Calculated properties

We ran r²SCAN on Mg2NbGa4 (space group I4/mmm) and found that its ⟨V_Bader⟩(Mg) is 6.1 Å3, its ⟨V_Bader⟩(Nb) is 19.8 Å3 and its ⟨V_Bader⟩(Ga) is 24.1 Å3.
When MnRh2Cu (space group P4/mmm) is calculated with r²SCAN, the ⟨V_Bader⟩(Mn) is 10.1 Å3, the ⟨V_Bader⟩(Rh) is 15.8 Å3 and the ⟨V_Bader⟩(Cu) is 11.0 Å3.
We ran r²SCAN on BaBiF5 (space group C2/c) and found that its ⟨V_Bader⟩(Ba) is 23.4 Å3, its ⟨V_Bader⟩(Bi) is 15.9 Å3 and its ⟨V_Bader⟩(F) is 14.3 Å3.
We ran r²SCAN on CuSeO4 (space group P2_1/m) and found that its ⟨V_Bader⟩(Cu) is 9.2 Å3, its ⟨V_Bader⟩(Se) is 8.4 Å3 and its ⟨V_Bader⟩(O) is 13.9 Å3.